## K2NbCl2Br4 (space group C2/m), under 1 GPa pressure
r²SCAN results
average volume per atom: 28.6 A^3/atom

## GaAlSbAs (space group Pmm2)
GGA-PBEsol results
strong optical absorption onset E_onset at 10 μm⁻¹: 1.613 eV
spectral reflectance at 589 nm: 40.54 %
589 nm refractive index: 4.199
optical extinction coefficient at a wavelength of 589 nm: 1.103
193 nm refractive index: 0.838
optical extinction coefficient at a wavelength of 193 nm: 2.387

## Sc2Si4O11 (space group P-1), uniaxial strain ε = -0.8% along [100]
DSH results
theoretical minimum direct band gap: 8.410 eV

## Cd2SnPbPAs3 (space group P1)
PET-OMat-S (machine-learned potential) results
average volume per atom: 29.5 A^3/atom

## CaUSi4 (space group I-4m2)
GGA-PBEsol results
net magnetic moment μ: 0.34 μB/atom

## Sn2GeSi (space group R-3m)
PET-OMat-S (machine-learned potential) results
lowest optical phonon frequency at Γ (imaginary shown as negative): 28.42 cm-1

## LiAs3O8 (space group C2/m)
HSE results
theoretical E_g: 3.18 eV

## PbGeTeO6 (space group P-6c2)
GGA-PBEsol results
B_0: 111 GPa